crystal & system & functional & remark & adsorption energy difference from the bare surface (positive if weaker) [eV] \\
\hline
CH2OH adsorbed on Rh(211) precovered with 1.7 (Cp) per nm² & 1.78 nm² cell & r2SCAN+rVV10//rev-vdW-DF2 & the same calculation in rev-vdW-DF2 missed its lab check on clean surfaces; the search may have missed a lower arrangement of the layer; the slab's lower magnetic state isn't used; the clean surface's cell may differ in width & 0.11 \\
NbF5/Si-terminated NbSi2(10-12) with an H precoverage of 9.8 nm⁻² & 1.53 nm² of surface per periodic cell & RPBE//rev-vdW-DF2 & the same calculation in rev-vdW-DF2 missed its lab check on clean surfaces; it may split as it lands; a ligand has nearly left the adsorbed molecule; it binds differently on the clean surface & -0.64 \\